Calculated properties

With r2SCAN meta-GGA, we obtain for LiCuO2 [C2/m] a calculated density of 4.58 g/cc and a cohesive energy (E_coh) of 4.04 eV/atom. Calculations on ErCoO3 [Pnma] with r2SCAN meta-GGA (remark: 4f levels left out) yield a calculated VBM–CBM gap of 1.1 eV.